When w-Zn0.67Mg0.33O with 4.17% Y and 2.08% compensating vacancies on the cation sublattice (unstressed, disorder represented by a single Zn29Mg16Y2O48 quasirandom cell) is calculated with DFT-PBEsol (remark: the same calculation in r2SCAN+rVV10 missed its lab check), the high-frequency dielectric constant perpendicular to the c axis is 4.01 and the electronic dielectric constant along [0001] is 4.11.
We ran rev-vdW-DF2 on Mo(HCl)NCl3 adsorbed on the Mo/N-terminated (001) surface of β-Mo2N (remark: this method missed its lab check; some starts fell apart, so it may be short-lived) and found that its reaction energy to form it from solid molybdenum and gaseous HCl, NH3 and H2 is -5.12 eV.
When the reaction O-Hf(C5H5)(OH)2* + H2O → O-Hf(OH)3* + CpH (co-reactant's ligand exchange; following O-H* + HfCp(NMe2)3 → O-Hf(C5H5)(NMe2)2* + HNMe2 and then O-Hf(C5H5)(NMe2)2* + H2O → O-Hf(C5H5)(NMe2)(OH)* + HNMe2 and then O-Hf(C5H5)(NMe2)(OH)* + H2O → O-Hf(C5H5)(OH)2* + HNMe2; the grafted Hf is bonded to one O of the surface) on α-cristobalite SiO2(101) with 4.9 Q3 silanols (single Si-OH) per nm² (1.63 nm² surface cell) is calculated with r2SCAN+rVV10, the zero-point vibrational energy (ZPVE) correction to the barrier height, measured from the adsorbed state is -0.17 eV, the change in the transition-state energy on including ZPE, versus separated reactants is -0.06 eV, the change in the pre-reaction adsorption energy on including ZPE is 0.11 eV and the ZPE(separated products) − ZPE(separated reactants) is -0.02 eV.
We ran PBE0-D3(BJ)//ωB97X-D3(BJ) on the gas-phase dissociation Nb(NtBu)(OH) → Nb(NtBu) + OH (remark: not checked against measurements; a ground state's spin is unsure) and found that its BDE at 0 K is 4.64 eV.
When a substitutional chlorine impurity (Cl_O) in amorphous InGaZnO4 (averaged over sites, E_F = CBM, ½Cl2 and ½O2 references) is calculated with DD-PBE0 (remark: a learned potential made the glass; not checked against measurements; some of its traps are shallow in r2SCAN, and may ionise in a larger cell), the energy required to form the defect in charge state -1 is 2.79 eV.
When the breaking of the Si-N bond by HF2⁻(aq) in SiN_x modeled as the cluster Si(OH)2F-NHSiH3 (associative pathway, 3 additional explicit waters, etchant concentration 1 mol/L) is calculated with DLPNO-CCSD(T)/CBS//B3LYP-D4 plus ωB97M-V/SMD solvation (remark: this method missed its lab check; the change with temperature is unreliable; ωB97M-V's Si-N barriers are far below those from measured etch rates), the log10 of the pseudo-first-order Eyring rate constant per bond in s⁻¹ at 80 °C and 1 mol/L etchant is 4.2.
When the reaction HfCl4 → HfCl3* + Cl* at a full inhibitor layer of butanethiol (bound by BuSH + OH* → C4H9S* + H2O; 3.3 per nm²) on amorphous HfO2 with 6.7 OH per nm² (1.19 nm² cell, gas at 10 Pa) is calculated with transition-state theory on ωB97M-V//r2SCAN+rVV10 (remark: not checked against measurements; an unconfirmed saddle; one patch of a glass that a learned potential made; the product can fall back, so it assumes a further step that takes 1 s; with estimated vibrations), the log10(r_net / s⁻¹) per site at 150 °C, competing reactions neglected is -8.0, the log10(r_net / s⁻¹) per site at 250 °C, competing reactions neglected is -6.3 and the log10(r_net / s⁻¹) per site at 350 °C, competing reactions neglected is -5.7.
We ran ωB97M-V//ωB97X-D3(BJ) on the gas-phase reaction Mo(cyclo[CH2CHCHCHCHCHCH])(CO)2 + HOSiH2OSiH2OH → MoH(cyclo[CH2CHCHCHCHCHCH])(OSiH2OSiH2OH)(CO)2 (second reactant: a molecular model of a pair of neighbouring silanols; surface modeled: silica) (remark: not checked against measurements; a species has a lower, rearranged form) and found that its ΔH_rxn at 298 K is -92.8 kJ mol⁻¹, its ΔG of reaction at 100 °C and 1 bar is -17.0 kJ mol⁻¹, its ΔG of reaction at 200 °C and 1 bar is 4.3 kJ mol⁻¹, its ΔG of reaction at 300 °C and 1 bar is 25.6 kJ mol⁻¹ and its ΔG of reaction at 400 °C and 1 bar is 46.9 kJ mol⁻¹.